formula	system	theory	remark	decadic logarithm of the rate coefficient in s⁻¹ for reaction out of the adsorbed state at 250 °C
amorphous SiO2 with 4.1 OH/nm²	reaction O-H* + Hf(NEtMe)4 → O-Hf(NEtMe)3* + HNEtMe (Hf(NEtMe)4 = tetrakis(ethylmethylamido)hafnium) at a full inhibitor layer of butylphosphonic acid (bound by BuPO3H2 + OH* → PC4H10O3* + H2O; 3.4 per nm²), supercell area 1.45 nm², p_gas = 10 Pa	transition-state theory on rev-vdW-DF2//r2SCAN+rVV10	not checked against measurements; from a constrained structure, not a true saddle; one patch of a glass that a learned potential made; the slab has a lower form; with estimated vibrations	-48.1
amorphous Si3N4, surface groups: 4.3 NH2/nm² + 4.3 NH/nm²	reaction Mo(CO)6 → Mo(CO)5* + CO at a full inhibitor layer of butanoic acid (bound by nPrCOOH + NH2* → C4H7O2* + NH3; 4.3 per nm²), less one molecule per cell,, supercell area 1.16 nm², p_gas = 10 Pa	transition-state theory on rev-vdW-DF2//r2SCAN+rVV10	not checked against measurements; an unconfirmed saddle; its edge-sharing tetrahedra may be unusually reactive; one patch of a glass that a learned potential made; the slab has a lower form; with estimated vibrations	-5.3